First-principles data

Formula & Symmetry & Case & Method & Result \\
\hline
wurtzite AlN & P63mc & Sc on Al's site next to Ti on Al's site, charge 0, spin 1/2, about Cs symmetry, nucleus: Al with 4 N at 1.87 to 1.89 Å, 3.23 Å from the atom with the most spin, mean of 2 alike & PBEsol on HSE06 geometries & ²⁷Al quadrupolar coupling constant -2.22 MHz; site spin magnetisation (Voronoi-cell integration) 0.006 electrons \\
theta-aluminum oxide & C2/m, monoclinic & Hf–N defect pair (Hf$_\text{Al}$–N$_\text{O}$), charge -1, spin 1/2, on the Al site with 6 O at a mean 1.93 Å and the O site with 4 Al at a mean 1.93 Å, about Cs symmetry, nucleus: Al with 6 O at 1.80 to 1.97 Å, 3.06 Å from the atom with the most spin, mean of 2 alike & HSE06 & ²⁷Al quadrupolar coupling constant -4.84 MHz; quadrupole asymmetry parameter 0.76; site spin magnetisation (Voronoi-cell integration) 0.010 electrons; spin-up minus spin-down s occupation in the atom's PAW sphere 0.006 electrons; atomic p spin population ρ$_{p}$ (PAW sphere) 0.003 electrons; integrated d spin density inside the atomic PAW sphere 0.002 electrons \\